Si(111) with a full top-site H termination (one H per top Si atom) after adsorbing 0.9 HF per nm², 1.15 nm² slab cell by r2SCAN+rVV10 (remark: a rebuilt layer, which a real surface needn't reach; from a provisional projection) -> average back-bond ICOHP to Si before surface modification (bonds that stay intact, surface Si that receives 1 added F) -5.55 eV, post-modification mean ICOHP of surviving Si-Si back bonds at surface Si bonded to 1 added F -5.56 eV